Computed values

the gas-phase dissociative ionization e⁻ + nOctSH → CH3CH2CH2CH2CH2CH2CH2CH2S⁺ (rearranged) + H + 2 e⁻, parent molecule: 1-octanethiol / CCSD(T)//ωB97X-D3(BJ) (remark: not checked against measurements) / thermochemical threshold at 0 K 10.26 eV
the gas-phase dissociative ionization e⁻ + HfF2Cl2 → HfFCl2⁺ + F + 2 e⁻ / B2GP-PLYP-D3(BJ)//ωB97X-D3(BJ) (remark: not checked against measurements) / thermochemical threshold at 0 K 14.74 eV
gas-phase EI fragmentation AlH(OSiH3) + e⁻ → [SiH3O]⁺ (rearrangement ion) + AlH + 2e⁻ / CCSD(T)//ωB97X-D3(BJ) (remark: not checked against measurements) / thermochemical threshold at 0 K 10.50 eV
the gas-phase dissociative ionization e⁻ + SiF3(O2CH) → SiF3⁺ + O2CH + 2 e⁻ / CCSD(T)//ωB97X-D3(BJ) (remark: not checked against measurements) / thermochemical threshold at 0 K 14.67 eV
gas-phase dissociative ionization e⁻ + TaCl5(SMe2) → TaCl5 + Me2S⁺ + 2 e⁻ / ωB97M-V//ωB97X-D3(BJ) (remark: not checked against measurements) / thermochemical threshold at 0 K 9.52 eV
gas-phase ion-pair formation e⁻ + Ir(EtCp)(cod) → Ir(EtCp)⁻ + cod⁺ + e⁻, cod: 1,5-cyclooctadiene / ωB97M-V//ωB97X-D3(BJ) (remark: not checked against measurements) / thermochemical threshold at 0 K 12.67 eV
gas-phase dissociative attachment (e + AlH(OSiH3) → SiH3O⁻ + AlH) / r²SCAN-D4//ωB97X-D3(BJ) (remark: not checked against measurements) / thermochemical threshold at 0 K 1.37 eV
gas-phase DI channel e⁻ + GaFCl → 2e⁻ + GaCl⁺ + F / PBE0-D3(BJ)//ωB97X-D3(BJ) (remark: not checked against measurements) / thermochemical threshold at 0 K 12.87 eV
the gas-phase ion-pair formation e⁻ + AlMe2(OSiMe3) → AlMe(OSiMe3)⁺ (rearranged) + CH3⁻ + e⁻ / r²SCAN-D4//ωB97X-D3(BJ) (remark: not checked against measurements) / thermochemical threshold at 0 K 9.58 eV
the gas-phase dissociative electron attachment e⁻ + FeF(CO)4 → FeF(CO)3⁻ + CO / B2GP-PLYP-D3(BJ)//ωB97X-D3(BJ) (remark: not checked against measurements; the double hybrid and the other functionals disagree) / thermochemical threshold at 0 K -0.55 eV
electron-induced loss of a singly charged chlorine cation from gas-phase MoCl3I leaving neutral MoCl2I and 2 free electrons / B2GP-PLYP-D3(BJ)//ωB97X-D3(BJ) (remark: not checked against measurements) / thermochemical threshold at 0 K 16.47 eV
the gas-phase dissociative electron attachment e⁻ + Ga(OMe) → Ga⁻ + OCH3 / CCSD(T)//ωB97X-D3(BJ) (remark: not checked against measurements; an atom's spin-orbit lowering may be too small) / thermochemical threshold at 0 K 3.89 eV